| compound | symmetry | system | functional | remark | result |
|---|---|---|---|---|---|
| In₃CuP₂Se₂ | P4̄m2, tetragonal | - | r²SCAN | - | formation energy -0.5 eV/atom |
| Hg₂Pb₅S₆Se | Imm2, orthorhombic | - | PBEsol | doubtful | mean electron effective mass 0.69 m_e |
| Sb₄Al₄NAs₇ | R3m, rhombohedral | - | HSE06 | - | density of states within about 0.4 eV of the Fermi level 0.261 states/eV per atom |
| BiTaNa₂O₆ | Fm3̄m, cubic | - | r²SCAN | doubtful | hole mass (harmonic mean over directions) 1.513 m_e |
| PbAl₃Hf₈ | P422, tetragonal | - | LDA | doubtful: it includes the strain energy of another functional's geometry | formation energy -0.2 eV/atom |
| Ga₄ScN₅ | I4/m, tetragonal | - | GFN1-xTB (tight binding) | - | volume 10 Å³/atom |
| VNbSc₂O₇ | Cm, monoclinic | - | HSE06 | - | calculated band gap 3.0 eV |
| CrNb2CN2 | Immm | - | LDA (VWN) | - | net magnetic moment 0.0 μB/atom |
| Na2Mg2PSb | P4mm | - | PBEsol | - | elastic Debye temperature 300.2 K |
| Al₄Ge | I4/m, tetragonal | - | HSE06 | - | density of states within about 0.2 eV of the Fermi level 0.385 states/eV per atom |
| CuSc2O | R3m | -3% biaxial strain in the (0001) plane | PBEsol | - | lowest optical phonon at the zone centre (negative if imaginary) 131.1 cm⁻¹ |
| Zn₃MgSe₂Te₂ | P3m1, trigonal | (0001)-plane biaxial strain: -1.2% | PBEsol | without LO-TO splitting | highest zone-center phonon frequency 309 cm-1 |
| Hg₄STe₃ | C2/m, monoclinic | using the Sn₄STe₃ cell parameters | PBEsol | - | mean distance to the nearest neighbour 2.908 Å; mean distance from the Hg site to its 6 nearest neighbours 3.078 Å |
| AgCNTe | Pnnm, orthorhombic | - | r²SCAN | - | mean electron effective mass 0.51 m_e |
| MgYZnGa | F-43m | - | PBEsol | - | formation energy -0.4 eV/atom |
| La3O4Cl | P4/mmm | - | SG4 | doubtful | hole mass (harmonic mean over directions) 1.880 m_e |